{"formula": "zinc blende indium monophosphide", "sg": "F-43m", "case": "Mg_In", "xc": "DFT-HSE06", "remark": "shallow levels aren't counted", "charge state stable across the entire band gap [e]": -1}